Relaxed structures from a DFT study of these cases:
- N on O's site with added H near the interface of amorphous Al2O3 on amorphous InGaZn4O7
- N on O's site near the interface of amorphous Al2O3 on amorphous InGaZn4O7

They can include metastable forms and reference structures, such as a clean host or a free molecule. Learned potentials proposed many of the starting structures, and made any amorphous part.

A periodic cell (Al52Ga11HIn11NO154Zn44, charge +4), relaxed in r2SCAN:
274
Lattice="11 0 0 0 11 0 0 0 25.5228" pbc="T T T"
O 2.181 0.316 0.051
Al 3.618 1.352 0.054
Zn 3.57 4.329 0.1
Zn 0.557 1.344 0.193
O 5.502 3.852 0.189
Zn 2.397 6.834 0.167
O 8.591 7.797 0.218
Al 10.676 4.604 0.351
Zn 5.103 8.661 0.385
Ga 6.654 0.519 0.495
Zn 10.561 7.918 0.474
O 7.003 9.745 0.596
In 7.58 5.864 0.674
O 3.207 8.786 0.765
Zn 8.627 2.323 1.411
O 3.001 5.605 1.452
O 6.018 7.233 1.477
O 3.949 1.884 1.717
O 10.431 1.564 1.842
O 6.89 1.358 2.119
O 7.763 4.004 2.054
O 0.812 7.629 2.143
In 7.748 8.492 2.139
O 10.837 4.491 2.155
In 5.725 3.187 2.264
Zn 4.474 6.507 2.39
Zn 1.337 5.754 2.541
O 8.672 6.638 2.636
Zn 2.353 8.846 2.565
Zn 10.694 10.897 2.76
Ga 3.043 0.947 3.03
O 9.529 9.377 3.026
O 1.672 10.65 3.043
Zn 0.323 2.791 3.164
O 4.847 4.843 3.345
Zn 10.447 7.654 3.547
In 8.936 4.812 3.629
O 3.786 7.897 3.634
O 6.955 9.634 3.717
Zn 6.332 0.608 3.837
O 2.142 2.394 3.842
O 4.397 10.989 3.843
O 5.588 2.45 4.361
O 1.914 5.479 4.448
Zn 5.253 8.936 4.417
In 3.359 3.871 4.649
O 10.177 3.349 4.731
Ga 8.689 10.002 4.664
O 10.309 0.171 4.819
Zn 5.73 5.731 4.837
O 0.933 8.385 4.899
Zn 1.108 10.334 5.038
O 9.929 6.323 5.077
Zn 2.606 7.301 5.088
O 7.547 4.992 5.275
O 7.712 0.451 5.41
O 6.345 7.368 5.583
Zn 4.277 0.514 5.701
In 0.352 4.82 5.752
Zn 9.437 1.562 5.919
Ga 8.133 6.832 5.909
O 8.899 8.659 5.92
In 6.46 3.213 6.141
O 4.648 4.583 6.085
O 2.429 0.161 6.213
O 5.051 9.731 6.197
O 1.811 3.544 6.642
In 10.773 7.957 6.617
Zn 1.501 1.623 6.947
O 3.308 7.686 6.871
Zn 6.633 10.751 6.899
O 5.404 1.412 7.04
O 8.208 2.451 7.162
Zn 5.352 8.127 7.244
O 0.571 6.141 7.441
Zn 2.802 9.55 7.417
O 10.692 1.443 7.571
O 8.685 6.775 7.739
O 0.837 9.322 7.704
Zn 4.658 5.06 7.953
O 6.259 4.01 8.194
Zn 2.318 6.768 8.243
O 6.661 9.491 8.393
Ga 1.97 3.768 8.502
O 5.587 6.697 8.516
Zn 4.24 1.146 8.57
Zn 9.745 2.825 8.583
Zn 0.047 10.81 8.596
Zn 7 2.319 8.766
Zn 7.318 5.563 8.814
O 2.552 2.039 8.861
Zn 10.248 5.684 8.931
O 3.874 10.222 8.975
O 3.107 5.058 9.102
In 8.312 8.404 9.09
O 0.384 3.94 9.396
O 8.795 4.415 9.359
O 9.419 10.098 9.572
O 5.699 1.392 9.914
O 2.403 7.57 9.946
Zn 5.593 10.119 10.037
O 8.536 1.992 10.094
O 10.4 7.123 10.23
O 1.111 10.915 10.259
O 7.513 6.991 10.396
Zn 5.501 7.118 10.387
Ga 8.423 0.269 10.7
In 2.752 9.51 10.677
In 2.174 1.615 10.946
Ga 8.422 3.654 11.116
Ga 1.028 7.164 11.079
Zn 3.409 5.119 11.185
Zn 10.659 9.811 11.227
O 4.733 8.648 11.291
O 7.046 10.251 11.273
Ga 5.386 2.473 11.362
O 6.607 3.875 11.413
Zn 0.371 4.273 11.372
O 3.673 3.172 11.472
O 3.553 0.197 11.728
Zn 8.964 6.878 11.726
O 9.601 4.903 11.85
N 4.909 6.108 11.935
O 1.122 8.771 11.987
O 9.595 0.197 12.117
O 0.65 2.488 12.075
O 1.6 5.659 12.058
O 9.303 8.616 12.57
Zn 6.494 5.363 12.768
Ga 10.151 1.703 12.91
O 8.579 2.694 12.947
Zn 7.648 9.52 12.982
O 5.631 1.617 13.116
Zn 4.598 7.711 13.072
Al 4.114 0.445 13.359
O 8.046 6.172 13.638
Zn 10.936 8.721 13.619
Zn 9.702 5.169 13.814
O 2.827 7.405 13.934
Zn 4.351 3.128 14.041
Al 1.64 5.916 14.025
O 3.116 1.651 14.068
Ga 7.144 2.443 14.075
O 6.29 8.229 14.143
Zn 1.464 2.577 14.161
O 3.135 4.734 14.221
O 0.063 6.867 14.156
O 6.208 4.082 14.316
O 0.359 4.278 14.277
H 3.791 5.453 14.338
O 4.167 9.9 14.305
O 10.962 1.359 14.468
O 7.13 10.59 14.565
O 1.191 9.722 14.781
Al 2.744 8.856 14.93
Al 7.602 7.278 14.976
Al 5.73 9.693 15.261
Al 0.294 0.056 15.544
O 7.814 1.891 15.725
O 9.088 7.87 15.825
Al 8.06 0.17 15.916
Al 10.841 6.895 15.945
O 9.653 10.454 15.943
O 1.433 5.838 15.998
O 1.907 3.211 16.1
O 4.693 3.197 16.134
Al 0.368 4.308 16.116
Al 5.995 4.742 16.058
O 4.43 5.718 16.1
Al 3.242 4.341 16.282
O 6.957 6.299 16.277
O 9.893 5.439 16.363
O 5.253 0.122 16.532
O 3.11 8.337 16.573
O 6.387 8.89 16.721
O 7.38 4.035 17.024
Al 9.695 9.044 16.996
O 0.841 0.599 17.051
Al 4.734 1.72 17.131
O 0.275 8.252 17.059
O 10.805 3.129 17.301
Al 1.461 2.15 17.511
Al 7.682 2.344 17.527
Al 8.465 5.363 17.47
Al 3.576 6.551 17.512
O 7.642 0.153 17.682
Al 1.859 8.64 17.843
O 3.179 1.552 17.902
Al 6.468 7.511 17.89
O 3.126 4.78 17.993
Al 6.039 10.268 17.988
O 6.037 2.293 18.259
O 5.059 6.628 18.511
O 7.814 6.617 18.584
O 8.987 1.964 18.716
O 2.413 7.219 18.656
O 9.402 9.498 18.665
O 2.129 10.079 18.785
O 9.204 4.607 19.001
O 1.301 2.947 19.127
Al 10.318 3.202 19.053
O 6.04 8.873 19.123
Al 8.988 0.233 19.215
Al 3.242 0.385 19.225
O 5.01 0.135 19.306
Al 2.583 4.236 19.596
Al 5.714 3.133 19.765
O 6.475 4.706 20.039
Al 9.947 8.525 20.043
O 1.131 5.336 20.075
Al 8.243 5.617 20.131
Al 5.223 5.952 20.148
O 0.684 8.455 20.116
O 10.639 0.324 20.242
O 3.957 3.119 20.159
Al 1.974 7.015 20.355
Al 1.122 10.182 20.42
O 9.39 6.977 20.468
O 7.764 10.992 20.507
Al 5.036 8.667 20.59
O 3.587 5.586 20.665
O 2.409 0.421 20.784
Al 6.072 0.375 20.828
O 10.491 3.087 20.908
O 3.294 8.365 20.974
O 5.923 2.091 21.168
O 5.852 7.195 21.235
Al 0.547 4.405 21.433
O 9.413 9.211 21.589
Al 10.733 1.492 21.666
O 5.314 10.014 21.661
Al 4.292 2.639 21.892
O 8.356 5.558 22.007
O 2.156 3.825 22.073
O 1.814 6.666 22.148
Al 9.005 7.324 22.179
Al 8.392 10.558 22.203
O 0.897 10.102 22.35
O 9.231 1.187 22.523
Al 3.28 5.362 22.543
Al 2.332 0.333 22.576
Al 2.959 8.11 22.749
O 3.953 1.151 22.77
O 4.707 4.105 22.845
O 1.061 1.651 22.925
O 6.841 0.35 23.009
O 10.767 4.851 22.976
Al 5.963 7.244 23.131
O 7.638 7.903 23.076
O 4.188 6.867 23.189
Al 8.93 4.615 23.348
O 10.413 7.544 23.264
O 7.537 3.412 23.42
Al 10.603 9.349 23.41
Al 5.074 10.591 23.39
O 3.231 9.872 23.491
Al 7.895 1.695 23.561
Al 0.762 6.394 23.647
Al 1.629 3.283 23.784
O 8.957 9.984 23.874
Al 6.029 4.23 24.037
O 2.294 5.134 24.135
O 5.751 8.901 24.101
O 1.898 7.902 24.211
O 6.494 5.898 24.271
Al 7.722 8.913 24.568
O 3.002 2.728 24.758
Al 2.113 9.578 25.035
O 5.047 0.426 25.094
O 0.386 3.178 25.119
O 9.07 4.777 25.132
O 0.288 9.575 25.115
O 8.032 1.493 25.283
O 0.358 6.168 25.44

A periodic cell (Al52Ga11HIn11NO154Zn44, charge +4), relaxed in r2SCAN:
274
Lattice="11 0 0 0 11 0 0 0 25.5228" pbc="T T T"
O 2.198 0.297 0.081
Al 3.638 1.332 0.07
Zn 3.605 4.32 0.102
Zn 2.445 6.804 0.135
Zn 0.581 1.338 0.199
O 5.543 3.876 0.181
O 8.593 7.766 0.211
Al 10.699 4.592 0.358
Zn 5.119 8.649 0.391
Ga 6.672 0.507 0.5
Zn 10.571 7.895 0.458
O 7.018 9.733 0.604
In 7.579 5.842 0.662
O 3.223 8.764 0.766
Zn 8.637 2.325 1.397
O 3.018 5.598 1.455
O 6.032 7.216 1.482
O 3.978 1.874 1.728
O 10.44 1.566 1.837
O 6.909 1.359 2.116
O 7.776 4.01 2.055
O 0.808 7.639 2.146
In 7.759 8.482 2.144
O 10.851 4.494 2.159
In 5.742 3.191 2.265
Zn 4.479 6.513 2.399
Zn 1.342 5.769 2.529
O 8.698 6.647 2.648
Zn 2.355 8.847 2.559
Zn 10.706 10.902 2.761
Ga 3.054 0.952 3.044
O 9.534 9.39 3.024
O 1.684 10.653 3.05
Zn 0.321 2.798 3.166
O 4.853 4.845 3.35
In 8.93 4.824 3.644
Zn 10.444 7.66 3.553
O 3.797 7.909 3.639
O 6.958 9.642 3.714
Zn 6.342 0.618 3.84
O 2.147 2.408 3.828
O 4.408 0.003 3.869
O 5.631 2.462 4.353
O 1.911 5.507 4.447
Zn 5.268 8.938 4.438
In 3.342 3.893 4.645
O 10.172 3.363 4.729
Ga 8.689 10.017 4.655
O 10.31 0.186 4.816
Zn 5.723 5.748 4.844
O 0.923 8.393 4.906
Zn 1.105 10.341 5.047
O 9.916 6.338 5.104
Zn 2.604 7.33 5.089
O 7.541 5.02 5.287
O 7.721 0.469 5.416
O 6.321 7.377 5.623
Zn 4.285 0.517 5.729
In 0.344 4.846 5.749
Zn 9.438 1.574 5.922
Ga 8.116 6.857 5.947
O 8.884 8.675 5.908
In 6.465 3.235 6.14
O 4.64 4.589 6.079
O 2.429 0.182 6.202
O 5.093 9.753 6.209
O 1.792 3.555 6.619
In 10.749 7.981 6.623
O 3.31 7.742 6.87
Zn 6.656 10.781 6.919
Zn 1.487 1.623 6.958
O 5.411 1.443 7.05
O 8.213 2.48 7.159
Zn 5.347 8.171 7.294
O 0.565 6.172 7.444
Zn 2.766 9.59 7.451
O 10.678 1.461 7.578
O 0.803 9.38 7.677
O 8.664 6.843 7.784
Zn 4.659 5.085 7.936
O 6.259 4.042 8.193
Zn 2.311 6.8 8.223
O 6.664 9.521 8.418
Ga 1.936 3.785 8.475
Zn 4.22 1.202 8.576
Zn 9.737 2.871 8.576
O 5.549 6.721 8.564
Zn 0.01 10.828 8.632
O 2.511 2.061 8.85
Zn 6.99 2.342 8.773
Zn 7.277 5.608 8.881
Zn 10.216 5.729 8.922
O 3.846 10.294 8.955
O 3.085 5.078 9.054
In 8.314 8.462 9.187
O 0.36 3.981 9.378
O 8.77 4.463 9.352
O 9.454 10.132 9.66
O 5.697 1.383 9.918
O 2.403 7.655 9.898
O 8.547 2.035 10.054
Zn 5.655 10.229 10.056
O 10.386 7.139 10.252
O 1.094 10.945 10.281
O 7.456 7.029 10.448
Zn 5.414 7.186 10.438
In 2.773 9.578 10.684
Ga 8.514 0.364 10.781
In 2.122 1.661 10.964
Ga 1.045 7.219 11.04
Ga 8.399 3.657 11.126
Zn 3.421 5.03 11.066
O 4.761 8.831 11.207
O 6.581 3.908 11.339
O 7.147 10.302 11.303
Ga 5.396 2.474 11.377
O 3.669 3.132 11.408
Zn 0.387 4.365 11.356
Zn 10.72 9.943 11.41
Zn 8.94 6.914 11.747
O 3.461 0.257 11.81
O 9.59 4.915 11.83
O 1.682 5.727 12.011
N 4.852 6.068 11.995
O 1.16 8.785 12.014
O 0.685 2.624 12.121
O 9.683 0.369 12.197
O 9.412 8.654 12.607
H 4.149 6.318 12.698
Zn 6.451 5.298 12.808
O 8.441 2.619 12.864
Zn 4.851 8.165 13.022
Zn 7.816 9.67 13.036
O 5.608 1.626 13.108
Ga 10.168 1.946 13.112
Al 4.107 0.52 13.403
O 8.019 6.225 13.592
Zn 0.022 8.571 13.687
Zn 9.674 5.235 13.786
O 3.062 7.503 13.827
Al 1.98 6.054 13.989
Ga 7.113 2.384 14.117
Zn 1.554 2.685 14.129
Zn 4.325 3.236 14.107
O 6.446 8.4 14.107
O 2.736 4.413 14.19
O 0.198 6.659 14.169
O 3.175 1.65 14.278
O 6.199 4.05 14.346
O 4.275 9.943 14.306
O 0.232 1.183 14.352
O 10.546 3.679 14.378
O 7.233 10.738 14.58
O 1.276 9.588 14.821
Al 2.883 8.862 14.945
Al 7.614 7.314 14.963
Al 5.848 9.824 15.286
Al 0.392 10.961 15.529
O 7.842 1.928 15.762
O 9.119 7.772 15.818
O 1.782 5.994 15.912
O 9.731 10.389 15.923
Al 8.179 0.22 15.977
O 4.339 5.684 16.008
Al 0.142 6.726 16.011
Al 10.768 3.755 16.109
Al 2.92 4.459 16.115
Al 5.912 4.775 16.066
O 1.501 3.238 16.238
O 4.583 3.25 16.157
O 6.74 6.419 16.174
O 5.344 0.166 16.552
O 10.122 5.392 16.566
O 3.211 8.368 16.591
O 6.489 8.947 16.698
O 0.897 0.545 17.039
O 7.42 4.189 16.992
Al 9.74 8.951 16.975
Al 4.846 1.789 17.118
O 0.348 8.187 17.054
O 9.862 2.866 17.264
Al 3.553 6.52 17.419
Al 1.634 2 17.534
Al 7.967 2.532 17.542
Al 8.629 5.331 17.586
O 7.768 0.091 17.721
Al 6.447 7.476 17.784
Al 1.925 8.636 17.836
O 3.295 1.53 17.937
O 3.045 4.752 17.904
Al 6.13 10.276 17.999
O 6.173 2.366 18.196
O 5.063 6.536 18.427
O 7.826 6.608 18.511
O 2.445 7.19 18.632
O 9.475 9.446 18.658
O 2.221 10.054 18.801
O 1.117 2.95 18.92
O 8.792 1.933 19.129
Al 10.223 3.077 19.136
O 9.216 4.589 19.132
O 5.966 8.821 19.056
O 5.123 0.157 19.328
Al 8.963 0.166 19.258
Al 3.355 0.34 19.254
Al 2.524 4.191 19.491
Al 5.767 3.115 19.728
O 3.96 3.128 20.1
O 6.484 4.712 20.056
O 1.151 5.292 20.074
Al 5.211 5.942 20.094
O 0.732 8.413 20.115
Al 9.999 8.521 20.06
Al 8.191 5.623 20.172
O 10.688 0.264 20.258
Al 2.026 6.962 20.338
Al 1.189 10.146 20.417
O 9.3 7.022 20.458
O 3.584 5.592 20.641
Al 5.046 8.657 20.571
O 7.764 10.805 20.555
O 2.465 0.414 20.782
Al 6.125 0.363 20.896
O 10.57 3.032 20.961
O 3.305 8.355 20.963
O 5.926 2.092 21.154
O 5.861 7.175 21.2
Al 0.59 4.374 21.444
Al 10.762 1.429 21.685
O 9.537 9.199 21.652
O 5.297 9.994 21.666
Al 4.282 2.648 21.856
O 8.391 5.557 22.038
O 2.203 3.785 22.087
O 1.833 6.639 22.145
Al 9.024 7.311 22.193
Al 8.416 10.492 22.233
O 0.974 10.056 22.349
O 9.246 1.133 22.523
Al 3.305 5.354 22.523
Al 2.373 0.319 22.575
Al 2.96 8.11 22.731
O 3.98 1.158 22.769
O 4.73 4.105 22.823
O 6.844 0.338 22.984
O 1.089 1.605 22.956
O 10.806 4.824 22.984
O 7.642 7.946 23.029
Al 5.977 7.248 23.102
O 4.202 6.875 23.169
O 10.427 7.5 23.284
O 7.568 3.397 23.41
Al 8.972 4.589 23.355
Al 10.626 9.317 23.371
Al 5.082 10.575 23.398
Al 7.912 1.676 23.544
O 3.263 9.865 23.509
Al 0.788 6.365 23.647
Al 1.661 3.252 23.793
O 8.978 9.957 23.906
Al 6.056 4.23 24.008
O 2.333 5.127 24.136
O 5.772 8.887 24.111
O 6.519 5.903 24.238
O 1.916 7.892 24.205
Al 7.728 8.893 24.576
O 3.029 2.713 24.779
Al 2.138 9.566 25.037
O 5.066 0.411 25.1
O 0.414 3.169 25.125
O 9.092 4.758 25.138
O 0.313 9.542 25.09
O 8.041 1.48 25.271
O 0.391 6.15 25.445

A periodic cell (Al52Ga11HIn11NO154Zn44, charge +4), relaxed in r2SCAN:
274
Lattice="11 0 0 0 11 0 0 0 25.5228" pbc="T T T"
O 2.195 0.295 0.079
Al 3.635 1.331 0.071
Zn 3.598 4.32 0.101
Zn 2.438 6.808 0.143
Zn 0.581 1.34 0.204
O 5.537 3.876 0.183
O 8.589 7.765 0.213
Al 10.698 4.59 0.361
Zn 5.116 8.65 0.395
Ga 6.67 0.51 0.504
Zn 10.568 7.892 0.457
O 7.016 9.735 0.605
In 7.577 5.845 0.664
O 3.22 8.766 0.768
Zn 8.634 2.333 1.399
O 3.018 5.598 1.456
O 6.033 7.221 1.487
O 3.972 1.88 1.728
O 10.439 1.576 1.843
O 6.902 1.372 2.117
O 7.774 4.018 2.061
O 0.81 7.64 2.144
In 7.762 8.489 2.146
O 10.851 4.498 2.163
In 5.736 3.202 2.27
Zn 4.475 6.519 2.4
Zn 1.345 5.772 2.534
Zn 2.348 8.858 2.558
O 8.7 6.656 2.654
Zn 10.709 10.913 2.768
Ga 3.051 0.965 3.049
O 9.537 9.4 3.026
O 1.685 10.664 3.057
Zn 0.323 2.805 3.175
O 4.852 4.856 3.357
In 8.935 4.832 3.645
Zn 10.448 7.671 3.551
O 3.795 7.922 3.635
O 6.965 9.665 3.705
Zn 6.349 0.64 3.848
O 2.15 2.421 3.838
O 4.411 0.02 3.873
O 5.628 2.478 4.364
Zn 5.259 8.976 4.403
O 1.918 5.521 4.452
O 10.178 3.379 4.739
In 3.347 3.905 4.661
Ga 8.691 10.035 4.655
O 10.313 0.203 4.819
Zn 5.726 5.761 4.846
O 0.93 8.412 4.904
O 9.926 6.353 5.101
Zn 2.608 7.349 5.091
Zn 1.107 10.36 5.062
O 7.546 5.035 5.29
O 7.725 0.488 5.417
O 6.334 7.402 5.591
Zn 4.284 0.539 5.733
In 0.353 4.861 5.755
Zn 9.44 1.592 5.929
Ga 8.126 6.875 5.928
O 8.89 8.694 5.908
O 4.646 4.612 6.093
O 2.432 0.204 6.216
In 6.464 3.256 6.154
O 5.111 9.781 6.186
O 1.805 3.578 6.633
In 10.757 7.995 6.619
O 3.309 7.778 6.873
Zn 6.662 10.813 6.926
Zn 1.492 1.65 6.97
O 5.407 1.463 7.06
O 8.207 2.494 7.169
Zn 5.35 8.199 7.235
O 0.579 6.193 7.444
Zn 2.751 9.614 7.48
O 10.68 1.485 7.585
O 0.79 9.41 7.67
O 8.683 6.858 7.764
Zn 4.651 5.091 7.962
O 6.263 4.069 8.214
Zn 2.331 6.816 8.235
O 6.663 9.545 8.418
Ga 1.95 3.816 8.493
O 5.565 6.761 8.482
Zn 4.213 1.215 8.582
Zn 9.731 2.888 8.583
Zn 0.021 10.858 8.647
Zn 6.983 2.364 8.788
Zn 7.305 5.642 8.84
O 2.512 2.086 8.863
Zn 10.229 5.74 8.918
O 3.847 10.309 8.969
O 3.087 5.109 9.087
In 8.346 8.5 9.147
O 0.36 4.001 9.38
O 8.772 4.482 9.365
O 9.464 10.162 9.665
O 5.684 1.41 9.929
O 2.403 7.687 9.907
O 8.539 2.054 10.065
Zn 5.649 10.266 10.074
O 10.39 7.155 10.241
Zn 5.441 7.383 10.284
O 1.107 10.96 10.294
O 7.472 7.072 10.395
In 2.789 9.597 10.725
Ga 8.521 0.383 10.8
In 2.122 1.689 10.975
Ga 1.038 7.249 11.039
Ga 8.396 3.67 11.137
Zn 3.355 5.097 11.2
H 5.609 5.462 11.169
O 4.764 8.854 11.259
O 7.146 10.326 11.3
Ga 5.37 2.474 11.401
O 3.66 3.171 11.441
O 6.579 3.901 11.4
Zn 0.359 4.378 11.351
Zn 10.727 9.965 11.426
Zn 8.932 6.931 11.724
O 3.475 0.296 11.807
O 9.572 4.941 11.846
N 4.989 6.038 11.766
O 1.641 5.749 12.03
O 1.152 8.799 12.031
O 0.679 2.648 12.128
O 9.704 0.395 12.194
O 9.393 8.659 12.606
O 8.44 2.625 12.876
Zn 6.495 5.298 12.949
Zn 4.824 7.757 12.957
Zn 7.734 9.598 13.011
O 5.604 1.62 13.126
Ga 10.169 1.962 13.126
Al 4.1 0.506 13.418
O 8.041 6.251 13.632
Zn 10.993 8.569 13.7
Zn 9.699 5.266 13.803
O 3.067 7.482 13.816
Al 1.998 6.05 13.993
Ga 7.112 2.361 14.119
Zn 1.552 2.686 14.131
Zn 4.319 3.224 14.116
O 6.369 8.332 14.079
O 2.731 4.404 14.196
O 0.212 6.664 14.201
O 3.167 1.651 14.279
O 4.238 9.964 14.329
O 0.236 1.186 14.356
O 10.541 3.683 14.383
O 6.193 4.025 14.385
O 7.214 10.669 14.578
O 1.269 9.576 14.82
Al 2.893 8.862 14.915
Al 7.583 7.333 14.995
Al 5.801 9.778 15.258
Al 0.392 10.954 15.525
O 7.831 1.887 15.76
O 9.081 7.787 15.845
O 1.807 5.985 15.933
O 9.731 10.385 15.924
Al 8.154 0.173 15.968
O 4.343 5.668 16.009
Al 0.174 6.711 16.038
Al 10.766 3.748 16.114
Al 2.925 4.438 16.125
Al 5.904 4.748 16.101
O 1.498 3.23 16.246
O 4.571 3.233 16.174
O 6.734 6.388 16.19
O 5.34 0.148 16.552
O 10.13 5.39 16.576
O 3.206 8.356 16.57
O 6.452 8.908 16.678
O 0.896 0.534 17.039
O 7.425 4.165 16.999
Al 9.743 8.95 16.982
Al 4.842 1.764 17.123
O 0.348 8.181 17.058
O 9.857 2.858 17.262
Al 3.539 6.513 17.407
Al 1.631 1.989 17.54
Al 7.969 2.506 17.536
Al 8.63 5.316 17.592
O 7.761 0.048 17.718
Al 6.437 7.454 17.788
Al 1.934 8.635 17.82
O 3.29 1.517 17.944
O 3.042 4.742 17.912
Al 6.117 10.25 17.983
O 6.173 2.345 18.196
O 5.052 6.516 18.425
O 7.818 6.589 18.518
O 2.442 7.19 18.628
O 9.484 9.435 18.667
O 2.213 10.044 18.801
O 1.112 2.94 18.925
O 8.79 1.91 19.119
Al 10.218 3.061 19.137
O 9.214 4.575 19.139
O 5.965 8.803 19.052
O 5.117 0.135 19.324
Al 8.959 0.145 19.258
Al 3.351 0.325 19.257
Al 2.524 4.182 19.502
Al 5.768 3.1 19.726
O 3.962 3.117 20.103
O 6.48 4.698 20.058
O 1.147 5.288 20.073
Al 5.206 5.929 20.094
O 0.731 8.402 20.132
Al 10.001 8.509 20.068
Al 8.187 5.612 20.177
O 10.687 0.254 20.263
Al 2.022 6.959 20.335
Al 1.185 10.136 20.422
O 9.296 7.012 20.461
O 3.579 5.581 20.64
Al 5.047 8.646 20.571
O 7.763 10.792 20.558
O 2.464 0.401 20.785
Al 6.122 0.347 20.885
O 10.562 3.023 20.963
O 3.306 8.347 20.962
O 5.929 2.076 21.151
O 5.859 7.163 21.199
Al 0.58 4.369 21.442
Al 10.759 1.421 21.688
O 9.535 9.19 21.656
O 5.3 9.982 21.667
Al 4.29 2.637 21.857
O 8.385 5.55 22.043
O 2.195 3.783 22.083
O 1.832 6.633 22.145
Al 9.02 7.304 22.197
Al 8.414 10.485 22.236
O 0.973 10.05 22.355
O 9.243 1.126 22.526
Al 3.299 5.346 22.521
Al 2.372 0.313 22.578
Al 2.959 8.104 22.73
O 3.98 1.15 22.77
O 4.728 4.097 22.823
O 6.844 0.328 22.994
O 1.088 1.601 22.956
O 10.801 4.817 22.985
O 7.638 7.942 23.03
Al 5.974 7.242 23.103
O 4.201 6.867 23.168
O 10.424 7.492 23.287
O 7.564 3.39 23.414
Al 8.969 4.583 23.359
Al 10.625 9.309 23.373
Al 5.083 10.57 23.399
Al 7.91 1.668 23.548
O 3.264 9.86 23.509
Al 0.787 6.359 23.647
Al 1.657 3.249 23.79
O 8.978 9.951 23.909
Al 6.052 4.225 24.011
O 2.328 5.12 24.134
O 5.769 8.881 24.115
O 6.517 5.899 24.24
O 1.916 7.887 24.205
Al 7.723 8.892 24.577
O 3.027 2.711 24.776
Al 2.136 9.564 25.034
O 5.063 0.409 25.104
O 0.413 3.168 25.126
O 9.09 4.754 25.143
O 0.312 9.534 25.091
O 8.043 1.478 25.276
O 0.39 6.147 25.446
